DFT results

NbW4S10 [Cm], neutral S vacancy (site 3 of 10), 30-atom cell, from the pure elements / HSE06+D3(BJ) (remark: doubtful: it includes the strain energy of another functional's geometry) / defect formation enthalpy ΔHf 3.97 eV
Mn5ZnGa4 [P4/mmm] / HSE06 / net spin moment 1.85 μ_B/atom
Hf6N2O [P-31m] / r2SCAN+SOC / DOS within ~0.4 eV of EF 0.595 states/eV per atom
ordered Sr0.5Ca0.5Pd2In [P-6m2], neutral In_Ca center, supercell of 32 atoms / PBEsol / DOS within ~0.4 eV of EF 0.455 states/eV per atom
Y2Ta2C3 [P-1], neutral Vac_C center (next to 2 Ta), supercell of 35 atoms / HSE06 / DOS within ~0.4 eV of EF 0.377 states/eV per atom
InGa5N3PAs2 [Cm] / HSE06 / DOS within ~0.4 eV of EF 0.084 states/eV per atom
Y3PdIn2Al3 [P-62m] / PBEsol / atomic volume 21.3 Å3/atom
Zr5GeN8 [I-4] / TM / electron effective mass 0.29 mₑ
dimolybdenum carbide (Mo2C) [I4/mcm] / r2SCAN / atomic volume 11.8 Å3/atom
WSi4C5 [P3m1] / r2SCAN / lattice constant a 3.090 Å / cell parameter along the c axis 13.13 Å
ordered In0.5Al0.5Po [I4/mcm] / PET-MAD-S 1.6 (machine-learned potential) / formation energy -0.26 eV atom⁻¹
Hf2VN3 [P-3m1], Ta substituting for V, 1 in 4 / MS-PBEl (remark: doubtful: it includes the strain energy of another functional's geometry) / substitution energy E_sub 0.12 eV
LaPtSiGe [Amm2] / PBEsol / DOS within ~0.4 eV of EF 0.367 states/eV per atom / G_VRH 55.91 GPa / VRH-averaged elastic modulus E 144.9 GPa / ω_max(Γ) of the simulation cell 348.4 cm⁻¹ / LaPtGe2–LaPtSi2 mixing energy (Cmcm endmembers as reference) 9.895 meV per atom / Poisson's ratio (Voigt–Reuss–Hill average) 0.296
Ge2PtSe2Te2 [C2/m], sheet, 3 monolayers / LDA / EA 5.22 eV
Ba4SrGaAl5 [P-6m2], neutral Vac_Ga center, supercell of 44 atoms / HSE06 / DOS within ~0.4 eV of EF 0.477 states/eV per atom
CaAg2GeS4(100) surface [I222], 13.5 Å slab / HSE06 / EA 4.45 eV
D019 WIr3, Ni_Ir center, on 1 of 18 sublattice sites / SOGGA (remark: doubtful: it includes the strain energy of another functional's geometry) / substitution energy E_sub 0.52 eV
K2CdCl4 [C2/m], (100) surface, 17.2 Å film / HSE06 / EA 1.94 eV
LaGa6 [P4/nbm] / HSE12s / computed electronic band gap 0.00 eV
ZrVMoGe2 [Pmc21] / r2SCAN / atomic volume 16.2 Å3/atom
Mn2NiAl3 [P4/mmm] / WC / net spin moment 0.80 μ_B/atom
Ba2SrAl2As4 [C2/m] / r2SCAN+D3(BJ) / electron effective mass 0.32 mₑ
Sr2InReO6(010) surface [P21/c], 11.5 Å slab / HSE06 / mean nearest-neighbour distance 2.049 Å / height difference between the highest and lowest nuclei in the film 10.82 Å / shortest interatomic contact 1.775 Å
tin monosulfide (SnS) [P4/nmm], (001) facet, 11.5 Å slab / MACE-MPA-0 (machine-learned potential) / E_surf -0.06 J/m2